DFT results

When PtS2Cl2 (space group C2/m, no. 12) (+0.8% uniaxial strain along [010]) is calculated with HSE06+D3 (remark: without LO-TO splitting), the highest phonon wavenumber at q = 0 (without LO–TO splitting) is 489 1/cm.
When CrSbF6 (space group R-3) (+1.5% shear strain between [1-100] and [0001]) is calculated with DD-r²SCANH, the magnetization M is 0.38 μ_B/atom.
When ordered In0.5Ga0.5P0.25Sb0.75 (space group Cm, no. 8) (at 3 GPa) is calculated with DFT (r2SCAN), the lowest optical-branch frequency at the BZ center (negative for an imaginary mode) is 36.61 1/cm.
When Ti2WNi (space group Fm-3m, no. 225) is calculated with DFT (PBEsol), the bulk resistivity at room temperature is 12.8 μΩ cm.
We ran DFT (r2SCAN) on LiAlSe2 (space group P-3m1, no. 164) and found that its atomic volume is 18.6 Å³/atom.
We ran DFT (PBEsol) on ordered Si0.75Ge0.25O2 (space group P1, no. 1) and found that its maximum zone-centre phonon frequency ω_max of the modelled cell is 1151 1/cm and its formation energy referenced to the C2 phases of GeO2 and SiO2 is 6.731 meV per atom.
We ran rVV10 on HfSnSe2Te2 (space group C2/m, no. 12) and found that its Debye temperature from elastic constants is 161.5 K.
When Ga2AlB2N5 (space group R3m, no. 160) is calculated with DFT (r2SCAN), the CBM effective mass is 0.41 m_e.